Calculated properties

According to r²SCAN, InLa₃NiS₇ (space group P6₃, #173) has a lanthanum 5d occupation number per atom of 1.7, a lanthanum 4f occupation number per atom of 0.2, a centroid of the occupied La 4f PDOS (E_VBM = 0) of -1.49 eV, a nickel 3d occupation number per atom of 8.5, a centroid of the occupied Ni 3d PDOS (E_VBM = 0) of -2.13 eV and an indium 5s occupation number per atom of 0.9. At the r²SCAN level, NiPtSn₂ (space group P-3m1, #164) shows a nickel 3d occupation number per atom of 8.9, a mean energy of the filled nickel 3d states measured from the Fermi level of -1.97 eV, a platinum 5d occupation number per atom of 9.0, a mean energy of the filled platinum 5d states measured from the Fermi level of -3.81 eV, a tin 5s occupation number per atom of 1.5 and a mean energy of the filled tin 5s states measured from the Fermi level of -7.59 eV.